Computed values

r2SCAN+SOC gives GaIn3N2As2 in Cmm2 a density of states N(E) averaged over approximately EF ± 0.4 eV of 0.125 states/eV per atom.
hybrid DFT (HSE06) gives GaNi3Ca2Si4 in C222 a density of states N(E) averaged over approximately EF ± 0.4 eV of 0.301 states/eV per atom.
HISS gives a Mn atom occupying a Ta lattice site (site 2 of 2) in IrTa in Pmma (1 in 12) a density of states N(E) averaged over approximately EF ± 0.4 eV of 0.500 states/eV per atom, a degree of spin polarisation around EF of 3.04 %, a M_tot per cell of 3.108 μB and a largest atomic spin magnetic moment of 4.247 μB.
DFT (r2SCAN) predicts that CuPd2 in I4/mmm has a density of states N(E) averaged over approximately EF ± 0.4 eV of 1.065 states/eV per atom.
r2SCAN+rVV10 gives a Sn atom occupying a Pt lattice site in fluorite-type platinum dialuminide in Fm-3m (1 in 16) a density of states N(E) averaged over approximately EF ± 0.4 eV of 0.348 states/eV per atom.
hybrid DFT (HSE06) gives an Al atom occupying a B lattice site in Mn2YB2 in I4/mmm (1 in 10) (remark: doubtful: the cell isn't fully relaxed) a density of states N(E) averaged over approximately EF ± 0.4 eV of 0.318 states/eV per atom, a degree of spin polarisation around EF of 37.10 %, a M_tot per cell of 34.13 μB and a largest atomic spin magnetic moment of 3.646 μB.
DFT (r2SCAN) predicts that a Ca atom occupying a Mg lattice site in Pt2TiMgSr in I-4m2 (1 in 5) has a density of states N(E) averaged over approximately EF ± 0.4 eV of 0.818 states/eV per atom.
DFT (r2SCAN) predicts that Mo substituting for Zr in ZrCu5 in P6/mmm (1 in 6) has a density of states N(E) averaged over approximately EF ± 0.4 eV of 0.661 states/eV per atom.
DFT (r2SCAN) predicts that a neutral N interstitial in AlPd5Pt2 in Pbam (32-atom cell) has a density of states N(E) averaged over approximately EF ± 0.4 eV of 0.851 states/eV per atom.
DFT (PBEsol) predicts that a neutral Mo-on-Ta antisite in MoTa2N3 in P-6m2 (24-atom cell) has a density of states N(E) averaged over approximately EF ± 0.4 eV of 0.365 states/eV per atom.
r2SCAN+SOC predicts that a Pt atom occupying a Mo lattice site (10-fold site) in Al4Mo in Cm (1 in 6) has a density of states N(E) averaged over approximately EF ± 0.4 eV of 0.272 states/eV per atom.
mBEEF gives a neutral O interstitial in Ru2CuAl3 in P4/mmm (24-atom cell) (remark: doubtful) a density of states N(E) averaged over approximately EF ± 0.4 eV of 0.283 states/eV per atom.
SCAN+rVV10 predicts that Hf4TaSe10 in P-1 has a density of states N(E) averaged over approximately EF ± 0.4 eV of 0.263 states/eV per atom.
DFT (PBEsol) gives an Ag atom occupying a Mn lattice site in Al12Mn in Im-3 (1 in 4) a density of states N(E) averaged over approximately EF ± 0.4 eV of 0.336 states/eV per atom.
DFT (r2SCAN) gives Sc4GeAsTe2 in P2/m a density of states N(E) averaged over approximately EF ± 0.4 eV of 0.342 states/eV per atom.
DFT (PBEsol) predicts that a Mo atom occupying a Pd lattice site (site 1 of 2) in Pd4PtSe8 in R-3m (25% Mo) has a density of states N(E) averaged over approximately EF ± 0.4 eV of 0.548 states/eV per atom.